Computed values

r2SCAN on r2SCAN+rVV10 geometries predicts that a Ru atom (in O4Ru; bonded to 4 O) of reacted RuO4 (turned into CH3O4Ru (with CH3 from the slab, on Si)) on amorphous SiO2 with 4.1 Si-CH3 per nm² (coverage 0.69 per nm²) (remark: one small patch, and a learned potential made the glass; other products may be lower) has a Bader charge of Ru (ground state) of 1.94 e. transition-state theory on rev-vdW-DF2//r2SCAN+rVV10 gives the reaction [C2H5S]* + HfCp(NMe2)3 → NMe2* + [C2H5S]Hf(C5H5)(NMe2)2 (HfCp(NMe2)3 = (cyclopentadienyl)tris(dimethylamido)hafnium) at a full inhibitor layer of diethyl sulfide (bound by Et2S → C2H5S* + C2H5*; 2.5 per nm²) on pristine Ru(0001) (1.57 nm² supercell, gas pressure 10 Pa) (remark: not checked against measurements; with estimated vibrations) a log10 of the rate constant of the reaction from the adsorbed state in s⁻¹ (250 °C) of -19.9. LAK on r2SCAN geometries predicts that an In atom (bonded to 6 O; 2.85 Å from the defect) at interstitial H (charge +1; as a hydroxyl; nearest metals In at 2.6 Å, In at 2.6 Å, In at 2.8 Å, Ga at 3.3 Å and In at 3.3 Å) in InGaZnO4 in the amorphous phase (remark: such values missed their lab check, which had only other elements; a learned potential made the glass) has a quadrupole coupling C_Q of ¹¹⁵In of 218 MHz. RPBE + Boltzmann transport with electron-phonon scattering gives TlS in R-3m (remark: the same calculation in r2SCAN missed its lab check on Hall coefficients for a constant mean free path; without dispersion, so weakly bound layers or chains may lie too far apart; it has a gap, or nearly one, in some functional, so may be no metal; so anisotropic that a polycrystal's value can lie far from the mean; may not be converged) an ordinary weak-field Hall coefficient at 295 K (negative if electron-like) (field along a) of -718 ×10⁻¹⁰ m³/C, an ordinary weak-field Hall coefficient at 295 K (negative if electron-like) (field along c) of -1010 ×10⁻¹⁰ m³/C, an ordinary weak-field Hall coefficient at 295 K (negative if electron-like) (averaged over directions) of -814 ×10⁻¹⁰ m³/C and a phonon-limited Hall mobility at 295 K (from the means over directions) of 180 cm²/(V s). r2SCAN+rVV10 predicts that dimethylbis(methylcyclopentadienyl)hafnium adsorbed on a full inhibitor layer of aniline (bound by aniline + OH* → C6H6N* + H2O; 4.2 per nm²) on amorphous HfO2 with 6.7 OH/nm² (A = 1.19 nm² per cell) (remark: not checked against measurements; crowded by its periodic images; one patch of a glass that a learned potential made) has a molecular adsorption energy (negative if bound) of -0.71 eV. HSE predicts that a Sc_i center in Si (charge +1, spin 1, about C3v symmetry, nucleus: Si with 4 Si at 2.35 to 2.36 Å, 4.53 Å from the atom with the most spin, mean of 6 alike) (remark: the ground state is unsure; the isotropic part lacks core polarization) has a principal ²⁹Si hyperfine value (smallest in size) of -12.1 MHz, a principal ²⁹Si hyperfine value (middle in size) of -12.2 MHz and a principal ²⁹Si hyperfine value (largest in size) of -12.7 MHz. r²SCAN predicts that a Zn atom (bonded to 4 O at 1.93 to 2.06 Å) in amorphous In-Ga-Zn oxide (In:Ga:Zn = 4:2:3) (defect-free, quenched sample 4) (remark: such values missed their lab check; a learned potential made the glass) has a quadrupole coupling C_Q of ⁶⁷Zn of 23.7 MHz and a field-gradient asymmetry η of 0.74. rev-vdW-DF2 predicts that cyclo[CH(SiH)CHCHCHCH]/NiSi2(111) adsorption system (Si-terminated surface) (remark: this method missed its lab check) has a formation energy (against SiH4(g), CH4(g) and H2(g)) of 4.82 eV. r2SCAN-D4/SMD//B3LYP-D4 predicts that the aqueous cleavage of the Si-O bond of SiF3-OSi(CH3)3 (a cluster model of a silylated oxide or low-k film) by water (associative pathway in pure water, 3 extra explicit H2O) (remark: this method missed its lab check; the change with temperature is unreliable; a lower path may exist) has a log10 of the Eyring rate per bond in s⁻¹ (80 °C, in pure water) of 1.7 and a log10 of the Eyring rate per bond in s⁻¹ (160 °C, in pure water) of 2.4. r2SCAN+rVV10//rev-vdW-DF2 predicts that cyclo-CH2CH2CH2CH2CH adsorbed on Mo(111) (remark: the same calculation in rev-vdW-DF2 missed its lab check) has a formation energy (against CH4(g) and H2(g)) of 3.44 eV. rev-vdW-DF2 gives C2H4* on CH-precovered Rh(111), 4.0 CH nm⁻² (in-plane cell area 1.01 nm²) a net Bader charge on the adsorbate of -0.04 e, a work function change on adsorption of -0.36 eV and a highest harmonic wavenumber of the adsorbate of 3108 cm-1. GGA-PBEsol predicts that the contact between the (110) face of body-centered cubic molybdenum and the (0001) face of TaSi2 in the C40 structure (listed bottom to top, common cell with 11:4 surface unit cells, peak strain 2.2%, successive crystals' close-packed directions rotated 11°) (remark: the same calculation in r2SCAN missed its lab check; an idealized interface) has a work of adhesion (between the lower Mo and the upper TaSi2) of 4.65 J/m².